First-principles data

crystal, symmetry, functional, E_form [eV atom⁻¹]
orthorhombic MgSe2, "Pnnm, no. 58", r2SCAN+rVV10, -0.96